DFT results

crystal & system & functional & remark & result \\
\hline
AlH2(dmap) adsorbed on Al-terminated NiAl(100) & dmap: 1-dimethylamino-2-propoxide & rev-vdW-DF2 & - & zero-point energy change on adsorption 0.06 eV; work function change on adsorption (one adsorbate per 1.0 nm²) -1.80 eV; highest harmonic wavenumber of the adsorbate 3049 cm-1 \\
Ir(C2H4)2Cp adsorbed on Ir(211) & - & rev-vdW-DF2 & an adsorbate's ring lies on the surface, and has nearly left its metal; some starts fell apart, so it may be short-lived & zero-point energy change on adsorption -0.17 eV; net Bader charge on the adsorbate -0.28 e \\
AlH3(N(CH3)3) adsorbed on Al/Cu-terminated θ-CuAl2(101) & - & rev-vdW-DF2 & a bond is so stretched that an adsorbate may be little more than its pieces & zero-point energy change on adsorption 0.03 eV; net Bader charge on the adsorbate -0.84 e; work function change on adsorption (one adsorbate per 1.41 nm²) -1.31 eV; highest harmonic wavenumber of the adsorbate 3047 cm-1 \\
Ni(iPr-dad)2 adsorbed on Ni/Si-terminated NiSi(010) (axes b < a < c) & iPr-dad: 1,4-diisopropyl-1,4-diazabutadiene & rev-vdW-DF2 & - & zero-point energy change on adsorption 0.01 eV; net Bader charge on the adsorbate -1.44 e; work function change on adsorption (one adsorbate per 1.73 nm²) -1.27 eV; highest harmonic wavenumber of the adsorbate 3056 cm-1 \\